- indium gallium oxide (amorphous, 2 In per 1 Ga), metal atom (of those within 4 Å) whose 1s level changes most at interstitial H (charge +1): HSE06 ΔSCF on r2SCAN geometries (remark: not checked against measurements; a learned potential made the glass; without the cell's charged background, about 0.2 eV higher per unit of positive charge; some sites include a lasting rearrangement of the glass) average In 3d chemical shift at 19 indium sites from the mean indium binding energy in the defect-free film 0.18 eV, lowest In 3d chemical shift from the mean indium binding energy in the defect-free film (19 sites where the atom is indium) -0.26 eV, In 3d chemical shift with respect to the average In 3d binding energy in the defect-free film, highest of 19 sites where that atom is indium 0.50 eV, In 3d core-level shift (CLS) averaged over the 5 sites with 5 O as bonded neighbours and referenced to the mean In binding energy in the defect-free film 0.21 eV, In 3d core-level shift (CLS) averaged over the 14 sites with 6 O as bonded neighbours and referenced to the mean In binding energy in the defect-free film 0.17 eV
- indium gallium oxide (amorphous, 1 In per 5 Ga), In atom (with a share of the trapped electrons; neighbours O at 2.14, 2.31, 2.38, 2.38 and 2.39 Å; nearest metal Ga at 2.66 Å; 1.99 Å from the defect) at an O vacancy (charge 0; the missing O was bonded to 1 In and 2 Ga; nearest metals Ga at 1.4 Å, In at 2.0 Å, Ga at 2.7 Å, Ga at 2.9 Å and Ga at 3.3 Å): LAK ΔSCF on r2SCAN geometries (remark: not checked against measurements; a learned potential made the glass) ΔBE(In 3d) relative to the In mean in the defect-free film -0.31 eV
- amorphous oxide with a metal composition of In:Ga:Zn = 2:3:1, In atom (neighbours O at 2.11, 2.12, 2.17, 2.27 and 2.30 Å; H at 1.98 Å; nearest metal In at 3.18 Å; 1.97 Å from the defect) at an O vacancy holding one H (charge +1; as H on metal; the missing O was bonded to 3 In; nearest metals In at 2.0 Å, In at 2.1 Å, In at 2.4 Å, Ga at 3.1 Å and Zn at 3.3 Å): LAK ΔSCF on r2SCAN geometries (remark: not checked against measurements; a learned potential made the glass; without the cell's charged background, about 0.2 eV higher per unit of positive charge) ΔBE(In 3d) relative to the In mean in the defect-free film -0.01 eV